Calculated properties

formula, symmetry, system, functional, result, expt.
InPt5Si, "P4/mmm, no. 123", -, DFT (PBE), mass per unit volume 16.29 g/cm³; mean NN distance 2.570 Å; a-axis lattice constant 3.993 Å; c-axis length 7.148 Å; Si-site bond length averaged over the 8 nearest neighbours 2.469 Å, -
Hf2Mo3N6W, "P3m1, no. 156", at 6 GPa, PET-MAD-S 1.6 (machine-learned potential), volume per atom 10.4 Å³/atom, -
Ca2HSb, "P-6m2, no. 187", at 6 GPa, DFT (LDA), "computed direct gap E_g,dir 1.657 eV", -
CdO6Zn5, "Cm, no. 8", "under biaxial strain of +2.4% in the (100) plane, other dimensions fixed", AM05, hole effective mass (harmonic mean over directions) 0.360 m_e; strain energy 12.61 meV atom⁻¹; mean in-plane stress σ_∥ (positive = tensile) 6.300 GPa, -
CaGa2, "P63/mmc, no. 194", under biaxial strain of -1% in the (0001) plane, optB88-vdW, mean density of states in a window of roughly ±0.2 eV centred on E_F 0.134 states/eV per atom, -
AsBiS4, "I41/a, no. 88", -, SevenNet-l3i5 (machine-learned potential), volume per atom 23.3 Å³/atom, -
CdGeAs2, Aem2, +0.8% biaxial strain in the (100) plane, PET-MAD-S 1.6 (machine-learned potential), strain energy 1.161 meV atom⁻¹; mean in-plane stress σ_∥ (positive = tensile) 0.886 GPa, -
SSeW, "P-6m2, no. 187", at 1.5 GPa, optB88-vdW, volume per atom 19.3 Å³/atom, -
CdS3Se3Sn3Zn2, "P31m, no. 157", -, DFT (r2SCAN), m_e* 0.43 m_e, -
AuZn3, "Pm-3m, no. 221", -, DFT (PBE), "isotropically averaged Drude plasma energy 9.149 eV; bulk resistivity × MFP, directional mean 8.296 10⁻¹⁶ Ω m²; polycrystalline Poisson's ratio ν (Hill average) 0.437; longitudinal acoustic velocity (polycrystalline average) 3.253 km/s; transverse acoustic velocity v_T in polycrystalline form 1.091 km/s; Debye temperature from elastic constants 148.0 K", -
AlCa2O6V, "Fm-3m, no. 225", at 6 GPa, CHGNet 0.3.0 (machine-learned potential), volume per atom 10.4 Å³/atom, -
Sb2SeTe2, -, "two-dimensional crystal, uniaxial strain of +3% parallel to the shortest primitive vector", DFT (PBEsol), E_vac − E_CBM 4.51 eV, -
AsMoP, "Cmc21, no. 36", "+3.6% [100] uniaxial strain, lateral dimensions fixed", DFT (r2SCAN), mean density of states in a window of roughly ±0.2 eV centred on E_F 0.193 states/eV per atom; strain energy 17.06 meV atom⁻¹; longitudinal stress in uniaxial tension (+) or compression (−) 9.380 GPa, -
α-gallium mononitride, -, under biaxial strain of +0.5% in the (0001) plane, DFT (PBEsol), static dielectric constant ε_0 10.6, "unstrained GaN (wurtzite, P63mc): static permittivity = 9"
hexagonal molybdenum monophosphide, -, -, WC+SOC, mean density of states in a window of roughly ±0.2 eV centred on E_F 0.409 states/eV per atom; mean magnitude of the group velocity on the Fermi surface 5.980 10⁵ m/s, -
Al6CuRu2, "C2/m, no. 12", -, PET-MAD-S 1.6 (machine-learned potential), volume per atom 13.8 Å³/atom, -